Crystal; Symmetry; System; Functional; Result
Ba2Sb2O5; P21/c; -; DFT-r2SCAN; highest zone-centre vibration of the computed cell 657.0 cm⁻¹
InAl3N2P2; P3m1; -; DFT-r2SCAN; energy of formation -0.6 eV/atom
BaSrGe4Sb4; P2/m; -; r2SCAN+rVV10; computed band gap 0.0 eV
Cd3PbSe4; Pm-3m; -; PET-OMat-S (machine-learned potential); volume 25 Å³/atom
Ti10CdIn; C2/m; [100] axis strained uniaxially by -3%; DFT-r2SCAN; computed band gap 0.0 eV
LaCuGa2Al4; P4/mmm; -; r2SCAN+SOC; volume 18 Å³/atom
Ga2In2AsSb3; R3m; -; DFT-HSE06; density of states within about 0.2 eV of the Fermi level 0.037 states/eV per atom
CaZnAgGa; F-43m; -; DFT-PBEsol; bulk modulus 60 GPa